Within r2SCAN+rVV10, LiInPaSe3 (lithium indium protactinium selenide) (No. 11) is found to have an In quadrupolar coupling constant C_Q (absolute value) of 46.0 MHz and a highest zero-field quadrupole resonance frequency of the In nuclei of 7.01 MHz.
Ni4B2S6O25 (No. 147) was studied in r2SCAN+U, where its μ_0M_s equals 0.23 T.
C10H18CaO5 (No. 2) was studied in r2SCAN+rVV10, where its elastic stiffness constant C11 equals 29.0 GPa, its elastic stiffness constant C12 equals 15.3 GPa, its elastic stiffness constant C13 equals 21.3 GPa, its elastic stiffness constant C22 equals 45.7 GPa, its elastic stiffness constant C23 equals 25.9 GPa and its elastic stiffness constant C33 equals 115 GPa.
RhPd2Al3 (P4/mmm) was studied in r2SCAN, where its plasma frequency equals 6.23 eV, its root-mean-square Fermi velocity equals 8.72 ×10⁵ m/s, its interconnect figure of merit ρλ equals 11.9 ×10⁻¹⁶ Ω m², its minimum plasma energy ħω_p equals 6.20 eV, its largest principal plasma frequency equals 6.24 eV and its ρλ product along the best axis equals 11.3 ×10⁻¹⁶ Ω m².
WRb2Br4F2 (No. 12) was studied in HSE06, where its maximum absolute site-projected moment within W spheres equals 0.85 μB.
Sc6Ni5Al intermetallic (No. 65) was studied in r2SCAN, where its CIE L* equals 68, its CIELAB a* equals 1, its CIELAB b* equals -5 and its C*_ab equals 5.
Within r2SCAN, ZrRbFr2OF5 (No. 107) is found to have an electron effective mass in the ab plane of 0.46 m0 and an effective mass of electrons along the crystallographic c axis of 0.39 m0.
Ba7Pd4Pt intermetallic (No. 8) was studied in r2SCAN, where its volume equals 36.6 Å3/atom.
HoN (Fm-3m) was studied in r2SCAN (remark: 4f levels left out), where its bandgap pressure coefficient α_P equals -12.4 meV/GPa, its calculated volume deformation potential of the band gap a_V equals 2.23 eV, its calculated volume deformation potential of the minimum direct band gap equals 3.08 eV and its hydrostatic bulk modulus equals 180 GPa.
Within r2SCAN+U, MgCrO3 (magnesium chromium oxide) (No. 62) is found to have an electron DOS mass m_de of 5.4 m0, a N_c at room temperature of 3.1e+20 cm⁻³, a gap to the next-higher conduction band in the same spin channel of 0.00 eV, a separation between the spin-up and spin-down conduction band minima of 1.43 eV, a m_h* of 3.3 m0 and a valence band DOS mass of 9.3 m0.
Within r2SCAN, PrAg2In (Fm-3m) is found to have a real dielectric function ε_1(633 nm) of 0.84 and a dielectric loss factor ε″ at 633 nm wavelength of 24.
NaRuF5 (sodium ruthenium fluoride) (No. 15) was studied in r2SCAN, where its formation enthalpy equals -2.32 eV per atom.